Calculated properties

| compound | case | functional | remark | sample-to-sample σ of the lowest-site formation energy plus long-range migration barrier, q = +1 [eV] |
|---|---|---|---|---|
| H_i defect in amorphous In-Zn oxide, cation ratio In:Zn = 2:1 | electron chemical potential at the CBM, ½H2 as the reservoir | r2SCAN meta-GGA | a learned potential made the glass; the activation energy is too high, to judge by measurements | 0.07 |
| H_i defect in amorphous In-Ge oxide, cation ratio In:Ge = 5:1 | electron chemical potential at the CBM, ½H2 as the reservoir | HSE06 hybrid DFT | a learned potential made the glass; the activation energy is too high, to judge by measurements on In-Ga-Zn oxides | 0.15 |
| a-In-Hf-Zn-O (In:Hf:Zn = 3:1:2) containing an H_i defect | electron chemical potential at the CBM, ½H2 as the reservoir | HSE06 (relaxed in HSE06) | a learned potential made the glass; the activation energy is too high, to judge by measurements on In-Ga-Zn oxides | 0.08 |
| H_i defect in amorphous In-Ga oxide, cation ratio In:Ga = 1:5 | electron chemical potential at the CBM, ½H2 as the reservoir | HSE06 (relaxed in HSE06) | a learned potential made the glass; the activation energy is too high, to judge by measurements | 0.12 |
| H_i defect in amorphous In-Zn oxide, cation ratio In:Zn = 1:3 | electron chemical potential at the CBM, ½H2 as the reservoir | HSE06 (relaxed in HSE06) | a learned potential made the glass; the activation energy is too high, to judge by measurements | 0.13 |
| H_i defect in amorphous Sn-Zn oxide, cation ratio Sn:Zn = 1:1 | electron chemical potential at the CBM, ½H2 as the reservoir | HSE06 (relaxed in HSE06) | a learned potential made the glass; the activation energy is too high, to judge by measurements on In-Ga-Zn oxides | 0.08 |
| H_i defect in amorphous In-Ti oxide, cation ratio In:Ti = 5:1 | electron chemical potential at the CBM, ½H2 as the reservoir | HSE06 (relaxed in HSE06) | a learned potential made the glass; the activation energy is too high, to judge by measurements on In-Ga-Zn oxides | 0.07 |